DFT results

At the DFT-r2SCAN level, an O atom (neighbours Zn at 1.92 Å (which has 4 O), Ga at 1.94 Å (4 O), Zn at 1.96 Å (4 O); 2.64 Å from the defect) at an O vacancy holding one H (charge -1; as H on metal; the missing O was bonded to 2 Ga and 1 Zn; nearest metals Ga at 1.9 Å, Zn at 2.1 Å, Ga at 2.7 Å, Ga at 3.1 Å and Zn at 3.4 Å) in amorphous InGaZnO4 (a-InGaZnO4) (remark: such values missed their lab check; a learned potential made the glass; it may ionize in a larger cell; metals trap two of the electrons, and in HSE06 such forms are almost never as stable as charge +1; the sign means little, as η is near 1) shows an electric quadrupole coupling constant C_Q of the O-17 nucleus of -3.24 MHz and a ηQ of 0.97.